Simulation summary

Sr2Mn3O8 (space group C2/m) was studied in HSE06, where its calculated lowest direct bandgap equals 3.34 eV.
Within HSE06, monoclinic O₇Tl₂U₂ (space group C2/m, No. 12) is found to have a calculated lowest direct bandgap of 3.14 eV, a calculated band gap including spin-orbit coupling of 2.72 eV and a calculated direct band gap with SOC of 2.72 eV.
Within HSE06, trigonal AuF₉Li₂Rb₃ (space group P3̄m1, No. 164) is found to have a calculated lowest direct bandgap of 2.07 eV and a calculated band gap including spin-orbit coupling of 2.03 eV.
CsCuFeF6 (space group P1) was studied in HSE06, where its calculated lowest direct bandgap equals 4.04 eV.